{"formula": "θ-Al2O3", "sg": "C2/m", "case": "defect pair of substitutional hafnium on the aluminum site and the aluminum vacancy (Hf_Al–V_Al), charge 0, spin 1, on the Al site with 4 O at a mean 1.77 Å and the Al site with 4 O at a mean 1.77 Å, about Cs symmetry", "xc": "DFT-HSE06", "remark": "the ground state is unsure", "total spin-up minus spin-down population of the Al atoms [electrons]": -0.03, "total spin-up minus spin-down population of the Hf atoms [electrons]": 0.00, "total spin-up minus spin-down population of the O atoms [electrons]": 2.03}
{"formula": "2H-AlN", "case": "defect pair of substitutional hafnium on the aluminum site and hydrogen in an interstitial position (Hf_Al–H_i), charge -1, spin 1/2, about C1 symmetry", "xc": "PBEsol on HSE06 geometries", "total spin-up minus spin-down population of the Al atoms [electrons]": 0.39, "total spin-up minus spin-down population of the H atoms [electrons]": 0.00, "total spin-up minus spin-down population of the Hf atoms [electrons]": 0.25, "total spin-up minus spin-down population of the N atoms [electrons]": 0.35}